Simulation summary

When a surface Ru atom (bonded to 9 Ru, and to Si of the adsorbate; level with the adsorbate-free surface's top heavy atom; one of 3 alike) beside the adsorbed product of the step SiH2Cl* → SiH2* + Cl* (earlier: SiH2Cl2 dissociates at its bond to Cl) on bare Ru(0001) surface (surface coverage 0.99 nm⁻²) is calculated with r2SCAN ΔSCF on r2SCAN+rVV10 geometries (remark: its lab check passed, but had no case like this; two H had left the Si atom beforehand, which the equation doesn't show; the product may have lower forms), the binding energy of the Ru 3d5/2 photoemission line (zero at the Fermi level, calibrated using one measured line) is 279.63 eV, the ΔBE(Ru 3d5/2) vs. the substrate peak is -0.37 eV, the Ru 3d5/2 initial-state shift vs. the substrate line is -0.35 eV and the final-state (screening) contribution to the Ru 3d5/2 binding energy shift from the substrate line is -0.02 eV.
We ran PBEsol ΔSCF on r2SCAN+rVV10 geometries on a surface Ru atom (bonded to 6 Al and 4 Ru, and to Cl of the adsorbate; 0.1 Å above the adsorbate-free surface's top heavy atom; one of 2 alike) beside adsorbed atomic Cl on clean (110) surface of RuAl (surface coverage 1.00 nm⁻²) (remark: its lab check passed, but had no case like this; its calibration, in a metal, may not carry over) and found that its binding energy of the Ru 3d5/2 photoemission line (zero at the Fermi level, calibrated using one measured line) is 278.69 eV.